DFT results

[r2SCAN] HfTaB₄ [Immm]: colour parameter L* = 79, color coordinate a* = 1, color parameter b* = 12, CIELAB chroma C* = 12
[r2SCAN] V₃Rh₇ [C2/m]: colour parameter L* = 88, color coordinate a* = 0.00, color parameter b* = -1, CIELAB chroma C* = 1
[r2SCAN] Co₂Pd₄As₃ [Amm2]: colour parameter L* = 78, color coordinate a* = -1, color parameter b* = 1, CIELAB chroma C* = 2
[r2SCAN] ZrAgZn14 [Amm2]: colour parameter L* = 87, color coordinate a* = 0.00, color parameter b* = -1, CIELAB chroma C* = 1
[r2SCAN] SrPd₃AgAu [P6̄m2]: colour parameter L* = 80, color coordinate a* = 0.00, color parameter b* = 3, CIELAB chroma C* = 3
[r2SCAN] HfP [R3m]: colour parameter L* = 76, color coordinate a* = -2, color parameter b* = 8, CIELAB chroma C* = 8
[r2SCAN] TaMoSi [P6̄2m]: colour parameter L* = 80, color coordinate a* = -3, color parameter b* = 3, CIELAB chroma C* = 4
[r2SCAN+rVV10] RbCd₄As₂P [R3̄m]: colour parameter L* = 63, color coordinate a* = 4, color parameter b* = -7, CIELAB chroma C* = 8